{"formula": "bare TiN(100)", "case": "MoO2Br2 adsorbed on a full inhibitor layer of aniline (bound by aniline → C6H6N* + ½ H2; 4.5 per nm²), 1.78 nm² cell", "xc": "r²SCAN+rVV10", "remark": "it binds more strongly between the inhibitors; its electronic state is in doubt", "shortest distance from the molecule's O to an inhibitor's H [angstrom]": 2.46, "precursor Mo height above the top non-hydrogen atom of the undisturbed layer [angstrom]": 3.1, "sum of the Bader net atomic charges over the adsorbed molecule [e]": -0.29}
{"formula": "amorphous SiO2 with 4.1 OH/nm²", "case": "MoO2Cl2 adsorbed on a full inhibitor layer of butyltrihydroxysilane (bound by Si(nBu)(OH)3 + H* → SiC4H11O2* + H2O; 2.8 per nm²), less one molecule per cell,, A = 1.45 nm² per cell", "xc": "r²SCAN+rVV10", "remark": "one patch of a glass that a learned potential made; the slab has a lower form", "shortest distance from the molecule's O to an inhibitor's H [angstrom]": 1.91, "shortest distance from the molecule's Mo to the surface's O [angstrom]": 2.50, "shortest distance from the molecule's Mo to an inhibitor's O [angstrom]": 2.19, "precursor Mo height above the top non-hydrogen atom of the undisturbed layer [angstrom]": -3.4, "sum of the Bader net atomic charges over the adsorbed molecule [e]": -0.13}
{"formula": "bare Mo(110) surface", "case": "dicarbonyl(methylcyclopentadienyl)(nitrosyl)molybdenum adsorbed on a full inhibitor layer of butanethiol (bound by BuSH → C4H9S* + ½ H2; 5.9 per nm²), less one molecule per cell,, A = 1.54 nm² per cell", "xc": "r²SCAN+rVV10", "remark": "it binds more strongly between the inhibitors", "shortest distance from the molecule's O to an inhibitor's H [angstrom]": 2.44, "precursor Mo height above the top non-hydrogen atom of the undisturbed layer [angstrom]": 1.8, "sum of the Bader net atomic charges over the adsorbed molecule [e]": -0.19}
{"formula": "amorphous Al2O3 with 7.2 OH/nm²", "case": "W(CO)6 adsorbed on a full inhibitor layer of aniline (bound by aniline + OH* → C6H6N* + H2O; 4.5 per nm²), less one molecule per cell,, A = 1.11 nm² per cell", "xc": "r²SCAN+rVV10", "remark": "one patch of a glass that a learned potential made; the slab has a lower form", "shortest distance from the molecule's O to an inhibitor's H [angstrom]": 2.45, "precursor W height above the top non-hydrogen atom of the undisturbed layer [angstrom]": 2.5, "sum of the Bader net atomic charges over the adsorbed molecule [e]": -0.03}
{"formula": "bare W(110) surface", "case": "Hf(NO3)4 adsorbed on a full inhibitor layer of acetylacetone (enol) (bound by Hacac → C5H7O2* + ½ H2; 2.7 per nm²), A = 1.48 nm² per cell", "xc": "r²SCAN+rVV10", "shortest distance from the molecule's O to an inhibitor's H [angstrom]": 2.37, "precursor Hf height above the top non-hydrogen atom of the undisturbed layer [angstrom]": 3.2, "sum of the Bader net atomic charges over the adsorbed molecule [e]": -0.40}
{"formula": "amorphous HfO2 with 6.7 OH per nm²", "case": "methoxo(methyl)bis(methylcyclopentadienyl)hafnium adsorbed on a full inhibitor layer of acetic acid (bound by AcOH + OH* → C2H3O2* + H2O; 6.7 per nm²), 1.19 nm² cell", "xc": "r²SCAN+rVV10", "remark": "one patch of a glass that a learned potential made", "shortest distance from the molecule's O to an inhibitor's H [angstrom]": 2.32, "precursor Hf height above the top non-hydrogen atom of the undisturbed layer [angstrom]": 1.8, "sum of the Bader net atomic charges over the adsorbed molecule [e]": 0.02}